ordered In₀.₃₇₅Ga₀.₆₂₅Sb [P3m1] was studied in r²SCAN, where its frequency of the lowest Γ-point optical mode (negative values denote imaginary frequencies) equals 20.67 cm-1, its mean phonon thermal conductivity κph at a temperature of 300 K equals 10.73 W/mK, its phonon thermal conductivity perpendicular to the c-axis at room temperature equals 12.27 W/mK, its lattice contribution to the c-axis thermal conductivity at room temperature equals 7.647 W/mK and its orientation-averaged phonon thermal conductivity at room temperature for isotopically pure material equals 10.86 W/mK.
Within PBEsol, CdZn₃Se₂Te₂ [Pm] (under biaxial strain of -1.2% in the (010) plane) is found to have a frequency of the lowest Γ-point optical mode (negative values denote imaginary frequencies) of 36.81 cm-1.
Within EAM (force field), Ta₃W₂Ti [P3m1] is found to have a frequency of the lowest Γ-point optical mode (negative values denote imaginary frequencies) of 105.2 cm-1.
Zr₄CoPd [P4/mmm] was studied in EAM (force field), where its frequency of the lowest Γ-point optical mode (negative values denote imaginary frequencies) equals 82.25 cm-1.
Within r²SCAN, c-boron nitride (+1.2% [001] uniaxial strain) is found to have a frequency of the lowest Γ-point optical mode (negative values denote imaginary frequencies) of 1024 cm-1, a mean phonon thermal conductivity κph at a temperature of 300 K of 802.1 W/mK, a phonon thermal conductivity perpendicular to the c-axis at room temperature of 806.9 W/mK, a lattice contribution to the c-axis thermal conductivity at room temperature of 792.4 W/mK and an orientation-averaged phonon thermal conductivity at room temperature for isotopically pure material of 1798 W/mK. Experiment gives unstrained BN (cubic, F-43m) a thermal conductivity of 6 W/(cm K) (polycrystal). Experiment gives unstrained BN (zincblende, F-43m) a thermal conductivity of 7.6 W/(cm K) (298 K).
Within PET-MAD-S 1.6 (machine-learned potential), Sr₄Te₃ [R-3m] (+2% strain along [11-20], no Poisson relaxation) is found to have a frequency of the lowest Γ-point optical mode (negative values denote imaginary frequencies) of 35.65 cm-1.
GeSiC [P3m1] (at 6 GPa) was studied in r²SCAN, where its frequency of the lowest Γ-point optical mode (negative values denote imaginary frequencies) equals 88.46 cm-1.
Ca₄BiSe₂I [I4/mmm] was studied in PET-OMat-S (machine-learned potential), where its frequency of the lowest Γ-point optical mode (negative values denote imaginary frequencies) equals 54.06 cm-1.
Within PET-OMat-S (machine-learned potential), MnTiF₆ (manganese hexafluorotitanate) [R-3] (at the lattice parameters of MnNiF₆) is found to have a frequency of the lowest Γ-point optical mode (negative values denote imaginary frequencies) of 127.4 cm-1.
Cd₃HgSTe₃ [P3m1] (-1% [11-20] uniaxial strain) was studied in r²SCAN, where its frequency of the lowest Γ-point optical mode (negative values denote imaginary frequencies) equals 18.70 cm-1.
Zr₂ZnSi [P4/mmm] was studied in PBEsol, where its frequency of the lowest Γ-point optical mode (negative values denote imaginary frequencies) equals 104.7 cm-1.
In5PSb4 [R3m] was studied in PBEsol, where its frequency of the lowest Γ-point optical mode (negative values denote imaginary frequencies) equals 25.30 cm-1.